| Crystal | Symmetry | Case | Method | Result |
|---|---|---|---|---|
| AgTi | P-6m2 | - | DFT (PBEsol) | DOS near E_F (about ±0.2 eV) 0.758 states/eV per atom; direction-averaged Drude plasma frequency 3.083 eV; ω_p (basal plane) 3.442 eV; ω_p ∥ c 2.193 eV; orientationally averaged ρλ figure of merit 18.44 10⁻¹⁶ Ω m²; ρ_0λ within the basal plane 14.67 10⁻¹⁶ Ω m² |
| La2AgCd3 | P-6m2 | at 1.5 GPa | OFR2 | DOS near E_F (about ±0.2 eV) 0.685 states/eV per atom |